Simulation summary

Task: estimate the r2SCAN+rVV10 result for monoclinic CdN₆Sb₂Zn₃ in P2₁.
Answer: net moment 0.00 μB per atom

Q: What does r2SCAN meta-GGA give for trigonal Al₂GaN₃ in P3m1?
A: The net moment is 0.00 μB per atom.